First-principles data

Within WC, In3Te2S (P-3m1) (+1.5% biaxial strain in the (0001) plane) is found to have a near-Fermi-level density of states (DOS, window half-width ≈ 0.2 eV) of 0.452 states/eV per atom.

KBiO2 (R-3m) was studied in SevenNet-0 (machine-learned potential), where its E_f equals -1.4 eV/atom.

Na2Re2AsP (P4mm) was studied in PET-OMat-S (machine-learned potential) (remark: without LO-TO splitting), where its ω_max(Γ) equals 327 cm-1.

Within PBE, PdCo (P-3m1) (-2% biaxial strain in the (0001) plane) (remark: not the ground state) is found to have a perpendicular strain ε_⊥ along the (0001) normal of 1.591 %.

A sheet of W2S3Se was studied in PBEsol (remark: doubtful), where its EA equals 3.5 eV.

MgCdZnO3 (Cm) was studied in PBEsol (remark: doubtful), where its hole effective mass (harmonic mean over directions) equals 0.522 mₑ.

KAg2AsO4 (I-42m) was studied in revPBE, where its computed E_g (direct) equals 1.138 eV.

Within RPBE, HfSnS2Se2 (P2/m) (-0.5% biaxial strain in the (100) plane) is found to have a DOS at E_F of 0.128 states/eV per atom.